When β-cobalt monoaluminide is calculated with BLYP, the density of states within about 0.2 eV of the Fermi level is 0.481 states/eV per atom, the mean Fermi velocity is 2.993 10⁵ m/s, the Drude plasma energy (mean over directions) is 3.964 eV and the resistivity times mean free path, ρλ (mean over directions) is 17.07 10⁻¹⁶ Ω m².